Calculated properties

r2SCAN+U and HSE06 gives Ba2VO4 (P2_1/c) an electronic permittivity of 3.69, an ionic permittivity of 14.1, a refractive index of 1.92, a birefringence of 0.052, a reflectance below the gap of 0.100 and an electronic polarisability of 13.7 Å³ per formula unit. r²SCAN gives ordered Ba0.5Ca0.5O2 (P-1) an energy above hull of 72 meV/atom, a cohesive energy of 4.63 eV/atom and a density of 4.43 g/cm³. r2SCAN with spin–orbit coupling gives SrLaAuTe2Se (Cmcm) (remark: The undoped crystal's own electrons and holes change the coefficient by 10 μV/K or more up to 10¹⁸ per cm³ at 900 K, and the second set's often at heavier doping and lower temperature too. Those values hang on the gap, and on giving electrons and holes the same relaxation time. r2SCAN usually makes a gap too narrow. HSE06 gives these bands a gap of 1.34 eV) a undoped conductivity over relaxation time (600 K) of 0.00013 ×10¹⁸ per Ω m s and a undoped conductivity over relaxation time (900 K) of 0.0081 ×10¹⁸ per Ω m s. r2SCAN with spin–orbit coupling gives electrons in the conduction band of YBi2O4Cl (P4/mmm) a highest power factor over relaxation time (300 K) of 2.4 ×10¹⁰ W/(m K² s), a highest power factor over relaxation time (600 K) of 6.6 ×10¹⁰ W/(m K² s) and a highest power factor over relaxation time (900 K) of 12 ×10¹⁰ W/(m K² s).